First-principles data

crystal  space group  functional  unit-cell parameter a [angstrom]  b-axis lattice constant [angstrom]  length of lattice vector c [angstrom]  calculated density [g cm⁻³]  ⟨d<sub>NN</sub>⟩ [angstrom]  lattice parameter β (conventional cell) [°]
monoclinic TiRh<sub>2</sub>Al<sub>5</sub>  Cm, #8  r2SCAN  18.33  2.951  4.386  5.444  2.552  92.71